* gaseous TiF4(PH3)⁻, doublet, in loosely held pieces, anion of: tetrafluoro(phosphine)titanium: ωB97X-D3(BJ) closest Ti-F distance 1.861 Å, internuclear separation R(Ti–P) 4.271 Å
* solid Hf(C11H19NSi)Cl2 (C11H19NSi has SMILES CC(C)(C)[N-][Si](C)(C)c1ccc[cH-]1), ordered P-1 representation of a disordered molecular crystal, 2-formula-unit primitive cell, hypothetically packed as in the analogous Ti compound: r2SCAN-D4//rev-vdW-DF2 (remark: the same calculation in rev-vdW-DF2 missed its lab check on differences between like compounds) static sublimation energy without vibrational contributions 88.9 kJ mol⁻¹, sublimation enthalpy at 298 K, estimated as the static lattice energy magnitude minus 2RT 83.9 kJ mol⁻¹, D4 London dispersion contribution to the sublimation energy (no vibrations) 58.4 kJ mol⁻¹
* Ru (0001), bare, reaction HfCp(OMe)3 → C8H13HfO3* + H* (by C-H scission; HfCp(OMe)3 = (cyclopentadienyl)trimethoxohafnium) at a full inhibitor layer of acetylacetone (enol) (bound by Hacac → C5H7O2* + ½ H2; 2.5 per nm²), surface cell area 1.57 nm², p = 10 Pa: transition-state theory on rev-vdW-DF2//r2SCAN+rVV10 (remark: not checked against measurements; the inhibitors move aside, over an unknown barrier; with estimated vibrations) Arrhenius activation energy at 250 °C, relative to the adsorbed state 1.02 eV, log10 of the rate constant from the adsorbed state in s⁻¹ at 250 °C -1.4, log10(k_−1/s⁻¹) for the reverse step at 250 °C 10.0, log10 of the reactive uptake coefficient at 250 °C -13.6
* gas-phase dissociation TaMe2⁻ → TaMe⁻ + CH3: ωB97M-V//ωB97X-D3(BJ) (remark: not checked against measurements; a ground state's spin is unsure) ΔE_diss(0 K) 3.01 eV
* Mn–W pair (neutral atoms, isolated), most stable electronic state found, E = 0 for the dissociated atoms: scalar-relativistic MP2 (remark: not checked against measurements) interaction energy at a separation of 0.4 Å 4574.5 eV, interaction energy at a separation of 0.45 Å 3177.9 eV, interaction energy at a separation of 0.5 Å 2269.8 eV, interaction energy at a separation of 0.6 Å 1222.2 eV, interaction energy at a separation of 0.7 Å 668.4 eV, interaction energy at a separation of 0.8 Å 367.9 eV
* gaseous Hf(OtBu)3, name: tris(tert-butoxo)hafnium: PBE0-D3(BJ)//ωB97X-D3(BJ) (remark: not checked against measurements) vertical ionization potential 5.94 eV, ionization energy (adiabatic) 5.58 eV, E(neutral) − E(anion) with both at the neutral equilibrium geometry 0.24 eV, adiabatic electron affinity (AEA) 0.30 eV, anion vertical detachment energy 0.37 eV
* Mg substituting for Al at the Σ3 (112)[1-10] symmetric tilt grain boundary in RuAl with the CsCl structure, most stable site, solute coverage of 1 atom per 0.87 nm²: DFT-r2SCAN (remark: the host has moments that may be an artifact) smallest Mg-Ru spacing around the Mg solute 2.61 Å, smallest Mg-Al spacing around the Mg solute 2.72 Å, Bader charge of the Mg solute 1.59 e, Hirshfeld-partitioned magnetic moment of solute Mg 0.00 μB, Voronoi cell volume of the Mg solute 14.3 Å³
* the gas-phase dissociation B(CO)⁻ → B⁻ + CO: ωB97M-V//ωB97X-D3(BJ) (remark: not checked against measurements) ΔE_diss(0 K) 2.50 eV
* W (110), bare, W(CO)6 adsorbed, 1.13 nm² supercell: transition-state theory on rev-vdW-DF2//r2SCAN+rVV10 (remark: this method missed its lab check on desorption; the adsorbed molecule has a nearly broken bond) Arrhenius E_des for intact molecular desorption at 250 °C 4.82 eV, log10 of the molecular desorption rate constant in s⁻¹ at 150 °C -37.5, log10 of the molecular desorption rate constant in s⁻¹ at 250 °C -26.5, log10 of the molecular desorption rate constant in s⁻¹ at 350 °C -19.1, log10 of the molecular desorption rate constant in s⁻¹ at 450 °C -13.7
* gaseous IrF4⁺, triplet, cation of: iridium tetrafluoride: ωB97X-D3(BJ) (remark: a ground state's spin is unsure) center-to-ligand Ir-F separation 1.777 Å, minimum F-Ir-F angle 90 °, θ_max(F–Ir–F) 180 °
* MnP-type NiSi (Pnma), Mn_Ni center: DFT-PBEsol (remark: not checked against measurements) formation energy change ΔE_form for a -1.5% hydrostatic change in cell volume 21 meV, formation energy change ΔE_form for a +1.5% hydrostatic change in cell volume -21 meV, formation energy shift under +2% in-plane biaxial strain on (001) 59 meV, ΔE^f (σ ∥ [100], ε = -1%) 18 meV, ΔE^f (σ ∥ [100], ε = +1%) -19 meV
* bond scission of adsorbed HCHO that gives HCO* and H* on cobalt (0001): rev-vdW-DF2 (remark: not checked against measurements) energy of reaction with all species adsorbed separately -0.28 eV
* the reaction Al(CH3CH(CH2)CH3)2Cl* → Al(CH3CH(CH2)CH3)Cl* + CH3CH(CH2)CH3* on Al/Rh-terminated RhAl(110): rev-vdW-DF2 (remark: this method missed its lab check) transition-state level on the energy profile, with the gas-phase reactant as zero -1.64 eV
* a free-standing (0001) film of 6 cation layers cut from wurtzite (P63mc) AlN, 2×2 cell, with 3 × (Cl⁻ added on the positive face and H⁺ added on the negative face) per 33 Å² cell: one-shot HSE06 on r2SCAN+rVV10 orbitals and geometries (remark: not checked against measurements; sensitive to the arrangement of H; the k-mesh can miss a band edge) bulk-referenced electron affinity (positive polarization face) 3.67 eV, electron affinity of the P− face measured from the bulk EC -0.77 eV
* V_O–N complex near the a-SiO2/a-InGaZnO4 interface, model 2, distance from interface 1 into the amorphous InGaZnO4: 0.5 Å: TASK (remark: one site in one model; the glass itself may hold the carrier; the same calculation in HSE06 missed its lab check) ε(0/-1) − E_VBM, a-InGaZnO4 0.94 eV
* Sb on S's site in free-standing monolayer 1T-HfS2: rev-vdW-DF2 (remark: not checked against measurements) formation energy of the neutral defect relative to solid Sb and α-S 3.35 eV
* bixbyite In2O3 (Ia-3), Ti_i center: DFT-HSE06 (remark: a lower state may be missing; less sure for a partly filled d or f shell; the host's gap may be too narrow; this method missed its lab check) trap level Et − Ev (3+/4+) 2.06 eV, trap depth Ec − Et (3+/4+) 0.55 eV
* Ni (Fm-3m), Cl migration by the interstitial mechanism, ferromagnetic, at the highest saddle for diffusion in three dimensions, Cl next to 4 Ni: RPBE vibrational quantum of Cl for the lower of two modes orthogonal to the reaction coordinate (rigid host) 52 meV, vibrational quantum of Cl for the higher of two modes orthogonal to the reaction coordinate (rigid host) 52 meV
* the gas-phase dissociation EtCOOH → CH2C(O)OH + CH3, parent molecule: propionic acid: r2SCAN-D4//ωB97X-D3(BJ) (remark: not checked against measurements) dissociation energy at 0 K 3.30 eV
* hydroxylated wurtzite ZnO(0001) with a bridging OH density of 5.6 × 10¹⁴ cm⁻², surface Zn atom (bonded to 3 O, and to N of the adsorbate; 0.7 Å below the adsorbate-free surface's top heavy atom) beside the adsorbed product of the step O-H* + Hf(NMe2)4 → O-Hf(NMe2)3* + HNMe2, coverage = 0.92/nm2: r2SCAN on r2SCAN+rVV10 geometries (remark: the slab has an unscreened polarization field; the product may have lower forms) ground-state q_Bader(Zn) 1.33 e, QTAIM charge of Zn in the presence of the core hole, including the hole's charge 1.87 e
* a-HfO2 slab with 6.7 surface OH per nm², reaction O-H* + Hf(MeCp)2Me(OMe) → O-Hf(MeCp)2Me* + MeOH (Hf(MeCp)2Me(OMe) = methoxo(methyl)bis(methylcyclopentadienyl)hafnium) at a full inhibitor layer of bis(dimethylamino)dimethylsilane (bound by SiMe2(NMe2)2 + H* → SiC4H12N* + C2H7N; 1.7 per nm²), less one molecule per cell,, surface cell area 1.19 nm², p = 10 Pa: transition-state theory on r2SCAN+rVV10 (remark: not checked against measurements; a spectator ligand has slipped on or left its metal; one patch of a glass that a learned potential made; with estimated vibrations) log10 of the net rate per site in s⁻¹ at 150 °C, for this reaction in the absence of competing ones -2.5, log10 of the net rate per site in s⁻¹ at 250 °C, for this reaction in the absence of competing ones -2.4, log10 of the net rate per site in s⁻¹ at 350 °C, for this reaction in the absence of competing ones -2.8
* polar orthorhombic (Pca21) Hf0.5Zr0.5O2 with Ce on 6.25% of the cation sites, (001) film at +3% biaxial strain, one quasi-random Hf15Zr15Ce2O64 cell, single domain, axis 1 the long one and 3 along the polarization as counted from fluorite: r2SCAN+rVV10 (remark: not checked against measurements) C11 138 GPa, C22 338 GPa, C33 327 GPa, C23 98 GPa, C13 37 GPa, C12 22 GPa
* otherwise H-saturated Si(001)(2×1) containing rebonded SB steps, reaction PH3(g) → PH2* + H* (dissociative adsorption; PH2 goes to the Si atom and H to the Ge atom) at two neighbouring rebonded atoms at a step's foot (bare Si and bare Ge), 4.73 nm² surface cell: transition-state theory on r2SCAN+rVV10 (remark: this method missed its lab check on barriers) log10 of the rate constant in s⁻¹ from the adsorbed state at 400 °C 11.7, log10 of the rate constant in s⁻¹ from the adsorbed state at 600 °C 11.8, log10 of the rate constant in s⁻¹ from the adsorbed state at 800 °C 11.9, log10 of the rate constant in s⁻¹ from the adsorbed state at 1000 °C 12.0
* N on O's site in amorphous In-Ga-Zn oxide (In:Ga:Zn = 2:2:1), mean over sites: HSE06 (relaxed in HSE06) (remark: a learned potential made the glass; not checked against measurements, and a related check on crystals missed) trap depth Ec − Et (0/+) 0.97 eV, trap depth Ec − Et (-/0) 0.81 eV, trap level Et − Ev (-/+) 1.67 eV, trap level Et − Ev (0/+) 1.59 eV, trap level Et − Ev (-/0) 1.74 eV
* interstitial H near the interface of monoclinic HfO2(001) on amorphous SiO2, 0.9 Å into the amorphous SiO2 from interface 1, bonded to 1 O at charge +1, bonded to 1 Si at charge -1: TASK (remark: one site in one model; one charge is only metastable; the H stays a proton, with its electrons on the stack's own atoms; the same calculation in HSE06 missed its lab check) defect level (+1/0) measured from the valence band edge of monoclinic HfO2 5.73 eV
* CH3NC(CH3)(O)O* on Cu(111): optB88-vdW//rev-vdW-DF2 (remark: the same calculation in rev-vdW-DF2 missed its lab check; some starts fell apart, so it may be short-lived) formation energy ΔEf with respect to gaseous CH4, NH3, H2O and H2 4.29 eV
* the aqueous cleavage of the Si-O bond of Si(OH)3-OSi(OH)3 (a cluster model of SiO2) by two HF, 3 further explicit waters, etchant at 1 mol/L, its parts already together, associative path: LC-ωPBE-D3(BJ)/SMD//B3LYP-D4 (remark: this method missed its lab check) Gibbs free energy of association of the separated reactants into the reactant complex at 25 °C 24.1 kJ mol⁻¹, first transition-state free energy referenced to the reactants at infinite separation (silicon–fluorine bond formation, 25 °C) 56.2 kJ mol⁻¹, Gibbs energy of the addition intermediate at 25 °C measured from the isolated reactants 36.9 kJ mol⁻¹, G_rel of the second TS (Si–O bond rupture with 2 H transfers, 25 °C, isolated reactants = 0) 48.8 kJ mol⁻¹, product-complex free energy at 25 °C, referenced to the free reactants 19.7 kJ mol⁻¹
* wurtzite GaN with Mg on 18.8% of the cation sites and compensating vacancies on 6.25% of the N sites, stress-free, one quasi-random Ga39Mg9N45 cell, single domain: DFT-r2SCAN (remark: the same calculation in r2SCAN+rVV10 missed its lab check) d33 4.1 pm/V, d31 -2.0 pm/V, d15 -4.0 pm/V, effective piezoelectric coefficient d33,f of a clamped film along c 3.01 pm/V
* the gas-phase protolysis SiH2Cl2 + (CH3)3CNH2 → SiHCl2NHC(CH3)3 + H2: transition-state theory with Eckart tunneling on CCSD(T)//ωB97X-D3(BJ) (remark: the same calculation in ωB97M-V missed its lab check on rates) log₁₀ of the rate coefficient in cm³ molecule⁻¹ s⁻¹ at 100 °C in the high-pressure limit -34.2, log₁₀ of the rate coefficient in cm³ molecule⁻¹ s⁻¹ at 200 °C in the high-pressure limit -30.4, log₁₀ of the rate coefficient in cm³ molecule⁻¹ s⁻¹ at 300 °C in the high-pressure limit -27.8, log₁₀ of the rate coefficient in cm³ molecule⁻¹ s⁻¹ at 400 °C in the high-pressure limit -25.9
* one added water molecule (whole or as two hydroxyls) in amorphous In-Ga-Zn oxide (In:Ga:Zn = 1:2:1), at a site beside a void where it rests at charge 0 as two hydroxyls, with O bonded to Ga at 1.92 Å, Ga at 2.03 Å, and O bonded to Ga at 1.92 Å, Ga at 2.03 Å: DD-PBE0 (remark: a learned potential made the glass; not checked against measurements, and a related check on crystals missed; one site in one model; includes a lasting rearrangement of the glass) energy of the hydroxyl pair with respect to the undissociated molecule -0.40 eV
* loss of a neutral Cd atom from gaseous CdCl⁺ to give Cl⁺: ωB97M-V//ωB97X-D3(BJ) (remark: not checked against measurements) ΔE_diss(0 K) 6.45 eV
* gaseous CH3CHCH2: ωB97X-D3(BJ) μ 0.39 D